compound	space group	system	method	remark	result
Nb5Pt3O	P63/mcm	r2SCAN structure	LAK + Boltzmann transport with a constant mean free path	the same calculation in r2SCAN missed its lab check; the mean Hall coefficient's sign depends on the scattering that is assumed; may not be converged; so anisotropic that a polycrystal's value can lie far from the mean	ordinary Hall coefficient for B ∥ a and ωcτ ≪ 1 at 295 K (RH < 0 for electrons) 3.98 ×10⁻¹⁰ m³/C; ordinary part of the weak-field Hall coefficient at 295 K for H//c (RH < 0 if electron-like) 6.88 ×10⁻¹⁰ m³/C; orientation-averaged normal Hall coefficient at 295 K (low field, negative for n-type conduction) 4.95 ×10⁻¹⁰ m³/C
Sc-substituted wurtzite GaN (50% of all cation sites) with substitution limited to every second c-plane cation layer	-	relaxed lattice, Ga24Sc24N48 simulation cell, single ferroelectric domain	LDA	not checked against measurements	e33 1.76 C/m2; e31 -0.43 C/m2; e15 -0.32 C/m2; e31,f -1.57 C/m2